Computed values

r2SCAN+D3(BJ) run on orthorhombic As1 I1 S1 [No. 62] finished: hole effective mass (harmonic mean over directions) = 0.522 m_0
r2SCAN run on tetragonal Ba2 O6 Ti1 Zr1 [No. 123], 1:1 superlattice finished: D_calc = 6.113 g/cm³, mean nearest-neighbour distance = 2.180 Å, lattice parameter along the a axis = 4.118 Å, unit-cell edge length c = 8.166 Å, average distance between Ti and its 6 nearest neighbours = 2.020 Å, average distance between Zr and its 6 nearest neighbours = 2.086 Å